Simulation summary

Calculations on V2NbCu3 (No. 123) with vdW-DF-C09 yield a density of states within about 0.2 eV of the Fermi level of 1.011 states/eV per atom.
With r²SCAN+rVV10, we obtain for AlBN2 (No. 51) a volume of 12 Å³ per atom.
With PBEsol, we obtain for Hg2Mg3S4Se (No. 119) an elastic Debye temperature of 216.7 K.
With PBEsol, we obtain for SrInAlS4 (No. 125) an elastic Debye temperature of 273.4 K.
Calculations on Sn4Si3 (No. 160) with vdW-DF2 yield a density of states within about 0.4 eV of the Fermi level of 0.106 states/eV per atom.
With LDA, we obtain for Hf2SnSe6 (C2/m) a calculated smallest direct gap of 0.639 eV.
Calculations on Sn2GeS3 (No. 15) with SevenNet-0 (machine-learned potential) yield an energy of formation of -0.3 eV per atom.
Calculations on In5Te6 (No. 12) (-4.5% biaxial strain in the (010) plane) with PBEsol yield a density of states within about 0.4 eV of the Fermi level of 0.283 states/eV per atom, an energy relative to the unstrained cell of 28.59 meV/atom and a mean in-plane stress, positive in tension of -3.707 GPa.